DFT results

W2Sr2Rb2O9 (P-3m1, #164) was studied in r²SCANh, where its volume equals 14.6 Å³ per atom.

Within r²SCAN+rVV10, Ti2CrNaO6 (C2/m, #12) (remark: the magnetic order is undecided) is found to have a largest atomic moment of 2.36 μB, a magnetisation of 0.28 T and a lead of parallel spins over the best other order of 0.0 meV per magnetic atom.

Within HSE, InScTe3 (Fddd, #70) is found to have a theoretical band gap of 0.76 eV.

GaLi3 (Fm-3m, #225) was studied in GGA-PBE, where its volume equals 16.0 Å³ per atom.

TiCaN2 (I-42d, #122) was studied in r²SCAN+rVV10, where its net magnetic moment equals 0.00 μB per atom.

CuFe2S3 (Cc) (transition: Néel) was studied in r²SCAN, where its energy of disordered spins above the order equals 168 meV per spin, its share of their size that disordered spins keep equals 100 % and its change of pressure as the spins disorder equals 0.7 GPa.

Within r²SCAN, LaCs3F6 (C2/m, #12) is found to have a formation energy of -3.51 eV per atom.

FePO4 (Cc, #9) was studied in r²SCAN+U, where its gain of a non-collinear order over the lowest collinear one equals 0.0 meV per magnetic atom, its gain of a non-collinear order with the crystal held equals 0.0 meV per magnetic atom, its gain of a non-coplanar order over the lowest flat or collinear one equals 0.0 meV per magnetic atom, its gain of the lowest order found, collinear or not, over the try's own equals 0.0 meV per magnetic atom, its net moment per magnetic atom with spins free to turn equals 0.00 μB and its magnetisation with spins free to turn equals 0.00 T.